Computed values

Compound	Space group	Case	experiment	Method	Remark	Result
Mg2Mn2S3Se	Cm	-	-	r2SCAN meta-GGA	-	formation energy from the elements -1.34 eV atom⁻¹
PtRuF6	P312	-	-	DFT (PBEsol)	-	mean density of states in a window of roughly ±0.2 eV centred on E$_{F}$ 0.544 states/eV per atom; largest local spin magnetic moment μ$_{spin}$ 0.498 μ_B
Sr$_{2}$CoPO$_{6}$	No. 225	-	-	DFT (PBEsol)	-	ρ$_{calc}$ 5.737 g/cm³; average distance from each atom to its closest neighbor 1.939 Å; unit-cell parameter a 7.478 Å; mean distance between the phosphorus site and the 6 closest atoms 1.725 Å
Nb$_{2}$Mo$_{3}$N$_{5}$	No. 187	-	-	PET-OMat-S (machine-learned potential)	-	lowest zone-center optical phonon frequency (negative if imaginary) 84.19 cm⁻¹
SmAuGe	No. 36	-2% (0001) biaxial strain	-	SevenNet-0 (machine-learned potential)	-	ΔE vs. the undeformed cell 4.985 meV atom⁻¹; average in-plane stress (σ$_{xx}$ + σ$_{yy}$)/2 (tensile > 0) -1.746 GPa
Ni$_{3}$InSn$_{2}$	No. 191	-	-	RPA@r2SCAN	doubtful: it includes the strain energy of another functional's geometry	formation energy from the elements -0.28 eV atom⁻¹
cesium bismuth telluride	No. 12	+1% (100) biaxial strain	unstrained CsBi4Te6 (C2/m): band gap 0.08 eV (approximate)	HSE06 hybrid DFT	-	calculated band gap 0.84 eV
gold zirconium phosphide (AuZrP2)	P4/nmm	-	-	AM05	-	volume per atom 16.4 A^3/atom
Ti$_{3}$Ni$_{3}$Ge$_{2}$Si	No. 44	-	-	HSE06 hybrid DFT	-	calculated band gap 0.90 eV
BaCoO$_{2}$	No. 67	+1.5% (010) biaxial strain	-	rigid-ion Morse (force field)	-	ΔE vs. the undeformed cell 4.302 meV atom⁻¹; average in-plane stress (σ$_{xx}$ + σ$_{yy}$)/2 (tensile > 0) 2.929 GPa
V5ReRu4	P4/mmm	-	-	optPBE-vdW	-	calculated band gap 0.00 eV
Sc$_{3}$As$_{4}$	No. 220	-	-	PET-OMat-S (machine-learned potential)	-	formation energy from the elements -0.93 eV atom⁻¹